A pair made of B replacing Al and Y replacing Al in 2H-AlN (charge +1, spin 1/2, about Cs symmetry, nucleus: Al with 4 N at 1.87 to 1.94 Å, 1.94 Å from the atom with the most spin) was studied in PBEsol on HSE06 geometries (remark: the isotropic part lacks core polarization), where its ²⁷Al isotropic hyperfine coupling constant equals -19.0 MHz and its axial part b of the aluminum-27 hyperfine interaction (A∥ = A_iso + 2b) equals 0.77 MHz.